1. amorphous InGaZnO_x (In/Ga/Zn molar ratio 5/1/6), In atom (bonded to 5 O; 3.92 Å from the defect) at an O vacancy (charge +2; the missing O was bonded to 2 In and 2 Zn; nearest metals Zn at 2.1 Å, In at 2.2 Å, In at 2.6 Å, Zn at 2.8 Å and Zn at 3.1 Å): HSE06 on r2SCAN geometries (remark: such values missed their lab check, which had only other elements; a learned potential made the glass) quadrupole coupling C_Q of ¹¹⁵In -129 MHz
2. (CH3)3CNH2* → (CH3)3CNH* + H* on Mo(110) already carrying 2.7 × 10¹⁴ CH2CHCH2/cm², simulation cell of 1.12 nm² in the surface plane: harmonic transition-state theory on RPBE//rev-vdW-DF2 (remark: the barrier may be too high, as the path starts above the reactants' lowest state; any barrier to entering the layer is left out; may be too fast, as any rise to the separated fragments isn't counted) log10 of the reaction probability per collision from the gas (300 °C, if the layer doesn't block it) -14.9
3. the reaction H2* → 2 H* on Rh(211) precovered with 2.2 (EtCp) per nm², 1.78 nm² cell: rev-vdW-DF2 (remark: the layer rearranges into a higher form than its reference, and a lower one may exist; the search may have missed a lower arrangement of the layer) H-H distance in the transition state (breaking bond) 1.18 Å, magnitude of the transition state's imaginary frequency (rigid slab) 646 cm-1, net Bader charge on the adsorbate in the transition state -0.08 e, zero-point correction to the forward barrier -0.03 eV
4. surface site with coordination number 5 on α-AlF3(01-12), reaction Al(SCH3)2* + F* + CH3SH(g) → Al(SCH3)3* + HF(g) at a top Al atom (originally bonded to 5 F), lateral cell area of 1.92 nm²: HSE06-D3(BJ)//r2SCAN+rVV10 (remark: not checked against measurements; a state may be metastable) reaction energy of the ligand's uptake 1.85 eV